Calculations on monoclinic Cs₃AlS₃ (C2/m, #12) with HSE06 yield a theoretical minimum vertical gap between the valence and conduction bands of 3.75 eV.

With r2SCAN, we obtain for a (001)-oriented surface of tetragonal Ca₆AlSbO₂ (P4/mmm, #123) an E_surf of 0.7 J/m^2.

With r2SCAN, we obtain for orthorhombic La₃Ru (Pnma, #62) a theoretical density of 6.90 g/cm3, an energy relative to the most stable decomposition products of 25 meV per atom, a cohesive energy (E_coh) of 4.77 eV per atom and a density of states at the Fermi level of 1.04 per eV per atom.

With HSE (32% exact exchange), we obtain for silicon-doped Al₃₀Ga₁₆B₂N₄₈ subjected to −1.5% strain an energy relative to the unstrained binaries of 111 meV per cation.

With r²SCAN+rVV10, against HSE06's band edges, we obtain for interstitial H in ZnAl2S4 (Fd-3m) a donor level of interstitial hydrogen below the conduction-band minimum of 1.14 eV, an acceptor ionization energy of 2.28 eV and a deepest defect transition level, from the nearer of the VBM and CBM of 1.14 eV.

With r2SCAN, we obtain for Heusler Ni₂ZrGa a theoretical density of 8.30 g/cm3, a cohesive energy (E_coh) of 5.00 eV per atom and a density of states at the Fermi level of 0.80 per eV per atom.

Calculations on a (100)-oriented surface of tetragonal Tl₂Zn₃Ga₄S₁₂ (I-4, #82) (atoms: as cut) with r²SCAN+rVV10 yield a depth of the valence band maximum below the vacuum level in semilocal DFT of 6.99 eV and a semi-local DFT electron affinity (EA) of 5.18 eV.

With r²SCAN+rVV10, we obtain for orthorhombic LiBaSb (Pnma, #62) a theoretical density of 4.83 g/cm3, an energy relative to the most stable decomposition products of 5 meV per atom and a cohesive energy (E_coh) of 3.36 eV per atom.

Calculations on SiC: 4H-SiC with 3 C, 1 P and 1 H added, and 1 Si removed, in charge state +1, structure 0aa3bc with r2SCAN yield an energy relative to the starting structure of -0.85 eV.

Calculations on the (110) surface of LuRu (Pm-3m) with PBE yield an E_vac − E_F of 3.9 eV.

With PBE, we obtain for a (0001)-oriented surface of hexagonal NaW₂P₃ (P6₃/mmc, #194) an E_surf of 0.7 J/m^2.

Calculations on tetragonal ordered ZrSiTe₀.₅S₀.₅ (P4mm, #99) (face: (0 0 1)) with a learned potential, on slabs that it relaxed and DFT didn't yield a mean surface energy γ of the equilibrium morphology (slabs relaxed by ML force field, not by DFT) of 0.73 J/m^2, an area fraction of the dominant facet family in the Wulff shape (MLIP-relaxed slabs, no DFT relaxation) of 67 %, a flatness of the Wulff construction from slabs optimized with a machine-learned interatomic potential and not with DFT of 4.22, a Wulff shape elongation (MLIP-relaxed slabs, no DFT relaxation) of 1, an equilibrium morphology sphericity (slabs optimised by ML potential, not by DFT) of 0.67 and an A({001})/A_total in the Wulff construction (slabs relaxed by MLIP only, not DFT) of 67 %.

With Quantum ESPRESSO (PBE, charged gate), we obtain for Br|Si2|CH3 at −2.5% strain with 12×10¹² electrons per cm² a Stark-effect gap shift ΔE_g of 22 meV, an applied gate bias of 1.32 V and a t_CET of 1.40 nm.

Calculations on KVO2(OH)2 (P212121) with HSE06 yield a theoretical minimum vertical gap between the valence and conduction bands of 5.33 eV.

Calculations on hexagonal TiNb₃S₆ (P6₃22, #182) with r2SCAN yield a net magnetic moment μ of 0.0 μB/atom.

Calculations on monoclinic YWN₃ (Cc, #9) with TASK yield a theoretical TASK band gap indirectness (E_dir − E_g) of 0.38 eV.